Calculated properties

- Cu substituting for Ti at the Σ5 (310)[001] symmetric tilt grain boundary in rock-salt TiN, one solute atom per 0.57 nm²: RPBE (remark: not checked against measurements) lowest segregation energy, referenced to a substitutional site in bulk TiN (negative values favour segregation) -0.95 eV